DFT results

Within r2SCAN meta-GGA, neutral Va_Ga (site 2 of 2) in ordered Ga0.5Al0.5P (space group No. 25) (48-atom cell, chemical potentials of the pure elements) is found to have a ΔEf of 4.91 eV.